Simulation summary

the Boltzmann equation for a metal (r²SCAN, scaled by Ziman's formula, with PBEsol's spin-orbit correction) gives HfZrOs2 (P4/mmm) a resistivity due to phonon scattering at 77 K, calculated with Ziman's formula of 0.73 micro-ohm cm.